First-principles data

VOCl₂Br (C2/m), using the TaOCl₂Br cell parameters; rVV10 (remark: without LO-TO splitting); highest phonon wavenumber at q = 0 (without LO–TO splitting) 424 cm-1
Nb₄TaZrN₆ (P6̄m2); GGA-PBEsol; volume per atom 11 Å3/atom
LuZnRbBr₆ (P312); RS-DDH; theoretical direct band gap 6.008 eV
W₂PbBaO₈ (I4̄m2); r2SCAN meta-GGA; ΔEf -2.4 eV atom⁻¹
ordered Mg₀.₇₅Zn₀.₂₅Te (Pmm2); r2SCAN meta-GGA; ΔEf -0.9 eV atom⁻¹
InGaNBi (Pm); HISS; theoretical bandgap 0.0 eV
Rb3Na2I5 (Immm); PET-OMat-S (machine-learned potential); volume per atom 44 Å3/atom
OsCsF₆ (R3̄), -1.5% [11̄00] uniaxial strain; GAM; volume per atom 19 Å3/atom